DFT results

LaAuOS in Cmme, at 300 K; r2SCAN; upper cut-off frequency enclosing 50% of the integrated spectral thermal conductivity κ(ω) for 100 nm grains 69 cm-1; upper cut-off frequency enclosing 90% of the integrated spectral thermal conductivity κ(ω) for 100 nm grains 332 cm-1
In2Mg2S4Se in P-3m1, No. 164; r2SCAN+rVV10; phonon cut-off frequency ν_max 406 cm-1; phonon band centre 198 cm-1; Debye temperature θD from the average phonon frequency 381 K; widest phononic band gap 32 cm-1; zero-point energy (ZPE) 36.9 meV/atom; specific isochoric heat capacity cv at T = 298 K 0.422 J g⁻¹ K⁻¹
ordered Hf0.5Ti0.5O2 in P1, No. 1; r2SCAN; rms displacement of Hf along the a axis at 298 K 0.065 Å; RMS atomic displacement (Hf, b axis, 298 K) 0.066 Å; root-mean-square displacement of hafnium along the c axis at 298 K 0.065 Å; rms displacement of Ti along the a axis at 298 K 0.068 Å; RMS atomic displacement (Ti, b axis, 298 K) 0.067 Å; root-mean-square displacement of titanium along the c axis at 298 K 0.065 Å
B2S2Se in I4_1md, No. 109, 300 K; r2SCAN; 50% quantile of the κL-weighted phonon frequency distribution 62 cm-1; 90% quantile of the κL-weighted phonon frequency distribution 249 cm-1
SSb2Se2 in R-3m, No. 166; r2SCAN+rVV10; average self-force constant of Sb 80 N/m; average self-force constant of Se 75 N/m; average self-force constant of S 57 N/m
Na2S·5H2O in Cmcm, holes; HSE06 with spin–orbit coupling (remark: The holes are so heavy that they may hop rather than move in bands, which the calculation assumes); Seebeck coefficient at 300 K and a carrier concentration of 1e+18 cm⁻³ 776 uV/K; Seebeck coefficient at 300 K and a carrier concentration of 1e+19 cm⁻³ 577 uV/K; Seebeck coefficient at 300 K and a carrier concentration of 1e+20 cm⁻³ 379 uV/K; Seebeck coefficient at 300 K and a carrier concentration of 1e+21 cm⁻³ 183 uV/K
EuOF in R-3m, at 300 K; r2SCAN; κL along a 9.3 W/mK; phonon thermal conductivity along b 9.3 W/mK; κL along c 6.3 W/mK
6H-F3NiTl; r2SCAN+U; dω_max/dP 11.0 cm-1/GPa; Grüneisen parameter of the highest-frequency mode 1.61; lowest mode Grüneisen parameter γi, excluding modes below 50 cm-1 0.0; bulk modulus B 75 GPa